Computed values

compound; system; theory; minimum adsorbate–surface C–Rh distance [Å]; r(C–H) within the adsorbate [Å]; internal C-C bond length of the adsorbate [Å]
CH2CH adsorbed on Rh(111) precovered with 4.0 C per nm²; 1.01 nm² cell; rev-vdW-DF2; 2.06; 1.10; 1.46